First-principles data

monoclinic HfO2 (space group P21/c), Sn on Hf's site next to interstitial Li, charge +1
functional: r2SCAN
remark: such values missed their lab check, which had only other elements
defect-induced change in the 4f binding energy of one hafnium atom 3.0 Å from the center of the defect (initial-state model, relative to the perfect crystal): 0.16 eV
initial-state Hf 4f core-level binding-energy shift relative to the perfect crystal, averaged over 2 atoms 3.4 Å from the defect center: 0.24 eV
defect-induced change in the 4f binding energy of one hafnium atom 3.6 Å from the center of the defect (initial-state model, relative to the perfect crystal): 0.32 eV
defect-induced change in the 4f binding energy of one hafnium atom 3.7 Å from the center of the defect (initial-state model, relative to the perfect crystal): 0.26 eV

HfZrO₄ (HZO) (space group Pc, #7), Zr-site Al adjacent to Zr-site La, ferroelectric orthorhombic phase with alternating (001) planes of Hf and Zr, q = -2
functional: r2SCAN
remark: such values missed their lab check, which had only other elements
defect-induced change in the 4f binding energy of one hafnium atom 4.9 Å from the center of the defect (initial-state model, relative to the perfect crystal): -0.52 eV